amorphous HfO2 with a surface F density of 6.7 nm⁻², reaction Ru(dmbd)(CO)3 → Ru(dmbd)(CO)2* + CO (Ru(dmbd)(CO)3 = tricarbonyl(2,3-dimethylbutadiene)ruthenium), lateral cell area 1.19 nm², under 10 Pa of gas; transition-state theory on optB88-vdW//r2SCAN+rVV10 (remark: r2SCAN+rVV10 missed its lab check on sticking probabilities; one patch of a glass that a learned potential made; the slab has a lower form); log10 of the net rate per site in s⁻¹, ignoring competing reactions (150 °C) -3.0; log10 of the net rate per site in s⁻¹, ignoring competing reactions (250 °C) -2.8; log10 of the net rate per site in s⁻¹, ignoring competing reactions (350 °C) -2.6; log10 of the net rate per site in s⁻¹, ignoring competing reactions (450 °C) -2.4